Calculations on the Fe_i–In_Si complex in Si-I (charge 0, spin 3/2, about C2v symmetry, nucleus: Si with 4 Si at 2.34 to 2.36 Å, 4.57 Å from the atom with the most spin, mean of 4 alike) with DD-PBE0 on HSE06 geometries (remark: the isotropic part lacks core polarization) yield a Si-29 contact hyperfine constant of -4.89 MHz and an A_dip(²⁹Si) (A∥ = A_iso + 2A_dip) of -0.68 MHz.
Calculations on the B_Si–B_C complex in 4H-SiC (4H polytype, charge -1, spin 1/2, on the hexagonal site of Si and the quasi-cubic site of C, about Cs symmetry, nucleus: Si with 4 C at 1.89 to 1.92 Å, 3.05 Å from the atom with the most spin) with r2SCAN on HSE06 geometries (remark: the isotropic part lacks core polarization) yield a Si-29 contact hyperfine constant of -12.1 MHz and an A_dip(²⁹Si) (A∥ = A_iso + 2A_dip) of -2.30 MHz.